Simulation summary

Within DFT-PBEsol, RaPbWO₆ (P312) is found to have a static k value of 23.9.
Sc₂Se₂Te (Immm) was studied in DFT-PBEsol, where its formation enthalpy equals -1.53 eV atom⁻¹.
Within DFT (r2SCAN), TiTaZn4 (P4/mmm) (on the lattice of TiVZn4) is found to have an average DOS within approximately ±0.2 eV of the Fermi level of 0.427 states/eV per atom, a polarization-averaged intraband plasma energy of 5.479 eV, an unscreened plasma energy in the basal plane of 6.061 eV, an unscreened plasma frequency along c of 4.073 eV, an orientation-averaged ρλ product of 11.04 10⁻¹⁶ Ω m² and a basal-plane resistivity scaling figure of merit (ρ_0λ) of 8.934 10⁻¹⁶ Ω m².
Within HISS, PdNb2Te6 (C2/m) is found to have an average DOS within approximately ±0.2 eV of the Fermi level of 0.187 states/eV per atom.
Ta₇Pt (I4/mmm) was studied in DFT-PBEsol, where its lowest optical phonon frequency at Γ (imaginary shown as negative) equals 105.1 cm⁻¹.
Hg₃Se₂Te (P3m1) was studied in optPBE-vdW (remark: without LO-TO splitting), where its maximum zone-center phonon frequency (no LO-TO splitting) equals 156 cm⁻¹.
Ga₃PAs₂ (I-4m2) (+2.4% equibiaxial strain in (001)) was studied in WC, where its computed minimum direct band gap equals 0.383 eV.
Within PET-OMat-S (machine-learned potential), VZn₂Al (C2/m) is found to have a frequency of the highest optical mode at Γ in the computed cell of 319.9 cm⁻¹.
Mg₂Zn₃S₄Te (R3m) (+1.5% equibiaxial strain in (0001)) was studied in DFT (r2SCAN) (remark: without LO-TO splitting), where its maximum zone-center phonon frequency (no LO-TO splitting) equals 396 cm⁻¹.
Within r²SCAN+SOC, AuGa₂AlSb₄ (C2/m) is found to have an average DOS within approximately ±0.2 eV of the Fermi level of 0.456 states/eV per atom.
Ag₃TiAl₄ (P4/mmm) (same cell size and shape as Ag₃CoAl₄) was studied in DFT (r2SCAN), where its mean distance to the closest neighbouring atom equals 2.708 angstrom and its average Ti-site bond length (8 nearest neighbors) equals 2.715 angstrom.
Within DFT-PBEsol, CsAcSe₂ (P6₃/mmc) is found to have a Voigt–Reuss–Hill shear modulus of 16.87 GPa, a VRH-averaged elastic modulus E of 42.98 GPa, a single-crystal elastic constant C11 of 56.30 GPa, a single-crystal elastic constant C12 of 22.02 GPa and a single-crystal elastic constant C13 of 19.75 GPa.
PbMg2S2Se (Cmc21) was studied in DFT-PBEsol, where its mean atomic volume equals 26.5 A^3/atom.
Within DFT (r2SCAN), Cu₃AsS₄ (P-43m) (biaxially strained by +2.4% in the (001) plane, cell otherwise fixed) is found to have a mean distance to the closest neighbouring atom of 2.309 angstrom, a shortest S–neighbor distance in the first coordination shell of 2.304 angstrom and a distance from S to its farthest first-shell neighbor of 2.339 angstrom.
Within DFT-PBEsol, BeAl₂Te₃Se (P1) (uniaxial strain ε = -3% along [100]) is found to have a lowest optical phonon frequency at Γ (imaginary shown as negative) of 71.10 cm⁻¹, an orientationally averaged electronic relative permittivity ε_r,∞ of 8.082 and a long-wavelength index of refraction (isotropic average) of 2.843.
Zr₂NbIn (P4/mmm) was studied in WC (remark: doubtful: it includes the strain energy of another functional's geometry), where its formation enthalpy equals -0.19 eV atom⁻¹.